At the DFT (r2SCAN) level, a (210)-oriented surface of cesium strontium fluoride (CsSrF3) in Pm-3m (top layer CsF, then SrF2, from the bulk band edges) shows an EA of -0.3 eV.

At the r²SCAN+rVV10 level, Si2TeSe3 (20-1) in Cm (top layer Se, then Te, from the bulk band edges) shows an EA of 4.1 eV.

According to hybrid DFT (HSE06), the (001) surface of Sr2NdBiO6 in P21/c (ending in O over 2 Sr, from the bulk band edges) (remark: 4f levels left out) has an EA of 1.9 eV.

At the DFT (r2SCAN) level, the (331) surface of Ba2RuH6 in Fm-3m (ending in 2 H over BaH, from the bulk band edges) shows an EA of 1.4 eV.

According to DFT (r2SCAN), cubic ScF3 (110) (top layer half a plane of F, then ScF, from the bulk band edges) has an EA of 4.9 eV.

At the hybrid DFT (HSE06) level, the (150) surface of Bi2OS2 in Cmc21 (ending in BiS over Bi, from the bulk band edges) shows an EA of 3.3 eV.

At the hybrid DFT (HSE06) level, Cd2OS (010) in Cm (top layer Cd2OS, then Cd2OS, from the bulk band edges) shows an EA of 5.2 eV.

According to r²SCAN+rVV10, the (012) surface of Sb2S6O21 in P-1 (ending in O (out of SbSO) over SO (out of SO4), 2 O, Sb (out of SbO), half a plane of O, O (out of SbO), SO, S, 3 O (out of SO4), O, 3 O, O, S2O6, SbS (out of SbSO) and SbSO, from the bulk band edges) has an EA of 3.7 eV.

According to hybrid DFT (HSE06), a (001)-oriented surface of calcium tantalum oxide (Ca4Ta2O9) in P2_1/c (top layer half a plane of Ca, then O, from the bulk band edges) has an EA of -0.6 eV.

According to r²SCAN+rVV10, a (001)-oriented surface of magnesium mercury cadmium telluride (MgHg2Cd2Te5) in I-4m2 (top layer half a plane of Hg, then Te and Hg, from the bulk band edges) has an EA of 4.5 eV.

According to hybrid DFT (HSE06), ErAsTe (102) in Pnma (top layer As, then Te, Te, As and Er, from the bulk band edges) (remark: 4f levels left out) has an EA of 4.7 eV.

At the hybrid DFT (HSE06) level, a (001)-oriented surface of gadolinium aluminum oxide (Gd4Al4O11) in Pm (top layer 2 O, then Gd, Al2O and O, from the bulk band edges) shows an EA of 1.4 eV.

At the DFT (r2SCAN) level, CaMg3SiN4 (101) in I4_1/a (top layer Mg, then Mg (out of MgN), MgN, N (out of MgN) and CaMg, from the bulk band edges) shows an EA of 0.3 eV.

According to DFT (r2SCAN), La2O2Se (01-11) in P-3m1 (top layer O, then La, from the bulk band edges) has an EA of 2.2 eV.

According to DFT (r2SCAN), a (001)-oriented surface of gadolinium yttrium oxide (Gd11Y5O24) in C2 (top layer GdO3, then GdY, from the bulk band edges) has an EA of 0.7 eV.

At the DFT (r2SCAN) level, the (010) surface of BaCaCoN2 in C2/m (ending in BaCaCoN2 over BaCaCoN2, from the bulk band edges) shows an EA of 2.4 eV.

According to hybrid DFT (HSE06), a (20-1)-oriented surface of silver lead oxide (Ag2PbO2) in C2/c (top layer half a plane of PbO2, then 2 Ag, from the bulk band edges) has an EA of 3.7 eV.

According to r²SCAN+U, the (100) surface of FeF3 in Pm-3m (ending in half a plane of F over FeF2, from the bulk band edges) has an EA of 6.5 eV.

At the hybrid DFT (HSE06) level, LiDyP4O12 (001) in C2/c (top layer half a plane of O, then O, half a plane of O and P, from the bulk band edges) (remark: 4f levels left out) shows an EA of 2.9 eV.

At the hybrid DFT (HSE06) level, a (0001)-oriented surface of yttrium aluminum fluoride (Y2AlF9) in P-3m1 (top layer half a plane of F, then Al, from the bulk band edges) shows an EA of 3.2 eV.

At the DFT (r2SCAN) level, the (311) surface of CaGe(PO4)2 in C2/c (ending in O over half a plane of O and O, from the bulk band edges) shows an EA of 3.4 eV.

According to hybrid DFT (HSE06), WSeS (0001) in P-6m2 (top layer Se, then W, from the bulk band edges) has an EA of 4.1 eV.

According to hybrid DFT (HSE06), a (110)-oriented surface of copper indium chromium sulfide (CuInCr4S8) in F-43m (top layer S, then CrS and CuInCr2S4, from the bulk band edges) has an EA of 4.5 eV.

According to DFT (r2SCAN), a (10-10)-oriented surface of silver magnesium aluminum fluoride (AgMgAlF6) in P-31c (top layer half a plane of Ag, then 2 F, from the bulk band edges) has an EA of 2.4 eV.

According to hybrid DFT (HSE06), cubic perovskite KMnF3 (210) in Pm-3m (top layer half a plane of KF, then MnF2, from the bulk band edges) has an EA of 0.3 eV.

According to hybrid DFT (HSE06), BaMg2(BO3)2 (001) in P-1 (top layer MgO, then B, from the bulk band edges) has an EA of 0.8 eV.

At the DFT (r2SCAN) level, Sc3SbO7 (001) in C222_1 (top layer Sc2O3, then 2 O, from the bulk band edges) shows an EA of 1.2 eV.

At the hybrid DFT (HSE06) level, a (100)-oriented surface of gallium aluminum nitride (GaAlN2) in Pmc2_1 (top layer AlN, then GaN, from the bulk band edges) shows an EA of 2.2 eV.

At the hybrid DFT (HSE06) level, Ag2CdSiTe2Se2 (100) in C2 (top layer half a plane of Ag, then Te, from the bulk band edges) shows an EA of 3.9 eV.

According to hybrid DFT (HSE06), KBaAsO4 (210) in Pnma (top layer O, then O, from the bulk band edges) has an EA of 1.4 eV.

At the DFT (r2SCAN) level, Ba2Cd(HPO4)2(H2PO4)2 (011) in P2_1/c (top layer H (out of BaHO2), then BaO2 (out of BaHO2) and HO, from the bulk band edges) shows an EA of 1.1 eV.

At the DFT (r2SCAN) level, the (211) surface of Zn4P6N12Se in I-43m (ending in half a plane of N over N, from the bulk band edges) shows an EA of 2.1 eV.